First-principles data

DFT-r2SCAN predicts that HfAs₈O₁₈ (space group C2/c) has an electron effective mass of 2.00 electron masses. r2SCAN+rVV10 predicts that rubidium thulium tin bromide (RbTmSnBr₆) (space group P312) has an electron effective mass of 1.50 electron masses. r2SCAN+rVV10 gives BiHg₄S₂Cl₅ (space group P2₁) an electron effective mass of 0.56 electron masses. r2SCAN+rVV10 predicts that C₂₄H₂₇N₃O₈SZn (space group P1) has an electron effective mass of 9.10 electron masses. r2SCAN+rVV10 gives rubidium sodium thallium chloride (Rb₂NaTl₃Cl₆) (space group C2/m) an electron effective mass of 0.53 electron masses. r2SCAN+rVV10 gives potassium thallium beryllium bromide (KTlBeBr₄) (space group P2₁/m) an electron effective mass of 1.90 electron masses. r2SCAN+U+rVV10 predicts that cesium rubidium vanadium bromide (CsRbV₂Br₈) (space group R3̄) has an electron effective mass of 17.00 electron masses. DFT-r2SCAN gives yttrium bismuth titanium oxide (YBi₃Ti₃O₁₂) (space group Pc) an electron effective mass of 1.30 electron masses.